When the Ge–Ge bond-breaking reaction between water and GeH(GeH3)(SiH3)-GeH3 (a cluster representing SiGe) under aqueous conditions (3 further explicit waters, in pure water, an alternative to the lowest path found, direct path with no adduct) is calculated with ωB97M-V/C-PCM//B3LYP-D4 (remark: this method missed its lab check; rough, as a constrained structure stands in for a saddle; ωB97M-V's barriers for Ge and SiGe are far above those from measured etch rates), the Gibbs energy barrier at 25 °C (largest rise from the reactants or any minimum reached first) is 191.4 kJ/mol.

When the aqueous cleavage of the Hf-O bond of Hf(OH)3-OHf(OH)3 (a cluster model of HfO2) by HF2⁻ with NH4⁺ (3 further explicit waters, etchant at 1 mol/L, its parts already together, a path on which the metal first binds the new group) is calculated with LC-ωPBE-D3(BJ)/SMD//B3LYP-D4 (remark: this method missed its lab check; the metal has fewer neighbors than in many solids, so may react far more easily than its film; the metal may hold too few waters; ωB97M-V's barriers on metals are below measured ones; forms with a further bridge, which can be much lower, were left out), the Gibbs energy barrier at 25 °C (largest rise from the reactants or any minimum reached first, even off the path) is 83.3 kJ/mol and the log10 of the Eyring rate per bond in s⁻¹ (25 °C, 1 mol/L of preassociated etchant) is -1.8.

When the hydrolysis of the Si–H bond of the silicon cluster model SiH(SiH3)2-H in water (3 further explicit waters, in pure water, associative path) is calculated with ωB97M-V/C-PCM//B3LYP-D4 (remark: this method missed its lab check), the Gibbs energy barrier at 25 °C (largest rise from the reactants or any minimum reached first) is 137.3 kJ/mol and the log10 of the Eyring rate per bond in s⁻¹ (25 °C, in pure water) is -11.3.

When the aqueous cleavage of the B-O bond of [B(OH)F2-OSiH3]⁻ (a cluster model of borosilicate glass) by F⁻ (3 further explicit waters, etchant at 1 mol/L, dissociative path) is calculated with PBE0-D3(BJ)/SMD//B3LYP-D4 (remark: this method missed its lab check; continuum solvation is poor at so high a charge), the Gibbs energy barrier at 25 °C (largest rise from the reactants or any minimum reached first) is 121.2 kJ/mol and the log10 of the Eyring rate per bond in s⁻¹ (25 °C, 1 mol/L of etchant) is -8.4.